Simulation summary

formula & case & theory & remark & result \\
\hline
breakdown of Mo(OH)F$_4$ already adsorbed on molybdenum (110) into MoF$_4$* and OH* & - & RPBE//rev-vdW-DF2 & - & activation barrier from the adsorbed reactant 0.09 eV \\
reaction SiClI2* → SiI2* + Cl* on Si-terminated ZrSi2(021) (axes c < a < b) & - & rev-vdW-DF2 & this method missed its lab check; the saddle has no imaginary mode on a rigid slab; the surface itself rearranges; the saddle is mainly another motion than the bond's breaking & activation barrier from the adsorbed reactant 0.35 eV \\
the reaction SiH* → H* + Si* on Rh(211) & - & RPBE//rev-vdW-DF2 & - & activation barrier from the adsorbed reactant 0.03 eV \\
CH$_2$CCH(ads) → CH$_2$CC(ads) + H(ads) on IrAl(110) with mixed Al/Ir termination & - & r2SCAN+rVV10//rev-vdW-DF2 & the same calculation in rev-vdW-DF2 missed its lab check; a much lower path may exist & activation barrier from the adsorbed reactant 1.63 eV \\
surface reaction CH$_2$NH_ads → CH$_2$_ads + NH_ads at the N/Ti-terminated (100) surface of TiN & - & RPBE//rev-vdW-DF2 & the barrier may be too low, as DFT didn't follow the whole path & activation barrier from the adsorbed reactant 1.72 eV; energy of the transition state relative to the gas-phase reactant 1.24 eV \\
the reaction Al(CH3CH(CH2)CH3)3I* → Al(CH3CH(CH2)CH3)3* + I* on Al-terminated Al3Ta(110) & - & RPBE//rev-vdW-DF2 & only an estimate, as no saddle converged; the top lies below the separated reactants or products & activation barrier from the adsorbed reactant 0.18 eV \\
reaction IrO(MeCp)* → Ir(MeCp)* + O* on Ir(211) & - & RPBE//rev-vdW-DF2 & - & activation barrier from the adsorbed reactant 0.41 eV \\
reaction Ni(acac)2* → Ni(CH3C(O)CC(CH3)O)(acac)* + H* on Al/Ni-terminated NiAl(110) precovered with 1.8 acac per nm² & 1.64 nm² cell, acac: acetylacetonate & r2SCAN+rVV10//rev-vdW-DF2 & the same calculation in rev-vdW-DF2 missed its lab check on clean surfaces' barriers & activation barrier from the adsorbed reactant 1.34 eV; energy of the transition state relative to the gas-phase reactant -0.83 eV \\